DFT results

## Rb2Sr(O2)2 (space group I-42d)
DD-r2SCANH with spin-orbit coupling results
calculated bandgap energy: 6.2 eV

## Pd4O3Cl2 (space group I-4m2)
HSE06 hybrid DFT results
calculated smallest direct band-gap energy E_g,dir: 1.41 eV

## BaNiC2 (space group P4/nmm)
r2SCAN meta-GGA results
density: 4.35 g cm⁻³
cohesive energy of the solid: 5.61 eV/atom

## MgPdO3 (space group R-3)
r2SCAN meta-GGA results
ΔE_f: -1.5 eV/atom

## YBiPo2Se (space group R3m)
optB86b-vdW results
cell volume per atom: 34 A^3/atom

## KTl2Ag3S3 (space group P4/nmm)
r2SCAN+rVV10 results
ΔE_f: -0.4 eV/atom

## CaBe2P2 (space group P-3m1)
r2SCAN meta-GGA results
magnetization M: 0.0 μB per atom

## PdP2 (space group Pnma)
r2SCAN meta-GGA results
ΔE_f: -0.4 eV/atom

## Li3Cr3VO8 (space group C2/m)
r2SCAN+U results
ΔE_f: -2.4 eV/atom

## V2PtC (space group P63/mmc)
r2SCAN meta-GGA results
modulus of rigidity: 127 GPa
elastic modulus (E): 327 GPa

## CsAuO2 (space group Immm)
r2SCAN meta-GGA results
density: 6.08 g cm⁻³
formation energy ΔE_cp relative to the most competing phases: 5 meV per atom
cohesive energy of the solid: 3.34 eV/atom

## RbAlMoI7 (space group P21)
r2SCAN+rVV10 results
ΔE_f: -0.8 eV/atom

## PtAuF6 (space group Cmcm)
r2SCAN meta-GGA results
density: 7.20 g cm⁻³
formation energy ΔE_cp relative to the most competing phases: 27 meV per atom
cohesive energy of the solid: 3.08 eV/atom

## LiScCuGa (space group F-43m)
r2SCAN meta-GGA results
density: 5.27 g cm⁻³
formation energy ΔE_cp relative to the most competing phases: -20 meV per atom

## SrScAlO4 (space group Pnma)
r2SCAN meta-GGA results
cell volume per atom: 14 A^3/atom

## silver hexathiohypodiphosphate (Ag2PS3) (space group P312)
r2SCAN+rVV10 results
magnetization M: 0.0 μB per atom

## RhTeI (space group P63mc)
vdW-DF-cx results
density: 7.38 g cm⁻³

## Be6Fe2O9 (space group Cm)
r2SCAN+U results
cell volume per atom: 8 A^3/atom

## Rb3AsSe4 (space group I-43m)
HSE06 hybrid DFT results
calculated smallest direct band-gap energy E_g,dir: 2.31 eV

## NaCaIr2As2 (space group P21), nonmagnetic calculation
r2SCAN meta-GGA results
calculated bandgap energy: 0.0 eV

## chalcopyrite lithium indium telluride (space group I-42d)
r2SCAN meta-GGA results
modulus of rigidity: 12 GPa
elastic modulus (E): 31 GPa

## chromium antimonate (CrSbO4) (space group I41md)
r2SCAN+U results
magnetization M: 0.0 μB per atom

## NbMoO3Cl5 (space group Cm)
r2SCAN+rVV10 results
density: 2.98 g cm⁻³
cohesive energy of the solid: 4.56 eV/atom

## K2Nb2MoO9 (space group P1)
r2SCAN meta-GGA results
density: 4.58 g cm⁻³
formation energy ΔE_cp relative to the most competing phases: 54 meV per atom
cohesive energy of the solid: 5.82 eV/atom